[HSE06-D3(BJ)//r2SCAN+rVV10 with a CCSD(T) cluster correction] Si(110), with one H on each top Si atom, reaction Si-H* + MoO2Cl2 → Si-MoO2Cl* + HCl (ligand exchange on a hydrogen-ended surface), 1.25 nm² slab cell (remark: not checked against measurements): ΔE_des of the gaseous product = 0.17 eV
[rev-vdW-DF2//r2SCAN+rVV10] H/Si0.5Ge0.5(100)-(2×1) at a coverage of one H on each dimer atom, etch step (*Ge)2(*SiH)GeH + Br(g) → (*Ge)2(*SiH)Ge• + HBr(g) (Br• taking H), periodic slab with a lateral area of 1.22 nm² (remark: not checked against measurements; one random arrangement of the alloy): E_des of the gaseous product = 0.30 eV
[rev-vdW-DF2//r2SCAN+rVV10] α-cristobalite SiO2(101) with 4.9 single silanols per nm², reaction O-SiMe3* + ZrCp(NMe2)3 → O-Zr(C5H5)(NMe2)2* + SiMe3(NMe2) (inhibitor's displacement; following O-H* + SiMe3(NMe2) → O-SiMe3* + HNMe2; the grafted Si is bonded to one O of the surface), 1.63 nm² cell (remark: not checked against measurements; includes a rearrangement after desorption): ΔE_des of the gaseous product = -1.08 eV
[r2SCAN+rVV10] pristine monoclinic HfO2(001), etch step *OH + *OH → *O + H2O(g) (H2O forming from OH and a neighbouring OH; once the site has reacted with 2 HBr), lateral cell area of 1.06 nm² (remark: not checked against measurements; the product is barely a minimum; the surface is metastable, as it has a lower form): energy change on desorption of the gaseous product = 0.52 eV